First-principles data

## Ta4GaGeC2(11-20) slab (P-6m2), film thickness 6.3 Å
HSE06 results
remark: doubtful: it includes the strain energy of another functional's geometry
specific surface energy: 2.62 J m-2

## CaNbB4(11-20) slab (P6/mmm), film thickness 7.7 Å
SevenNet-l3i5 (machine-learned potential) results
specific surface energy: 1.77 J m-2

## Ta2RuFe3 (P63/mmc), (10-10) surface, 8.2 Å film
PBEsol results
specific surface energy: 3.25 J m-2

## Y3NiIn5(10-10) slab (P-62m), film thickness 19.1 Å
PET-OMat-S (machine-learned potential) results
specific surface energy: 0.85 J m-2

## CoAsO4(110) slab (Imma), film thickness 8.0 Å
r2SCAN results
specific surface energy: 1.09 J m-2

## BaAg2InSe4(100) slab (I-42m), film thickness 10.8 Å
PET-MAD-S 1.6 (machine-learned potential) results
specific surface energy: 0.42 J m-2

## rutile SnO2(101) slab, film thickness 10.7 Å
SevenNet-l3i5 (machine-learned potential) results
specific surface energy: 1.40 J m-2

## IrF3(11-20) slab (R-3c), film thickness 4.9 Å
PET-MAD-S 1.6 (machine-learned potential) results
specific surface energy: 1.47 J m-2

## Ir3Rh(100) slab (I4/mmm), film thickness 5.7 Å
BLYP results
remark: doubtful: it includes the strain energy of another functional's geometry
specific surface energy: 2.24 J m-2

## α-AgAlO2(10-10) slab, film thickness 4.2 Å
r2SCAN+rVV10 results
remark: doubtful: it includes the strain energy of another functional's geometry
specific surface energy: 2.73 J m-2

## CeAl (Cmcm), (110) surface, 8.6 Å film
PBEsol results
specific surface energy: 1.27 J m-2

## Ag2Cu7Al3 (Imm2), (010) surface, 16.6 Å film
LDA results
remark: doubtful: it includes the strain energy of another functional's geometry
specific surface energy: 1.99 J m-2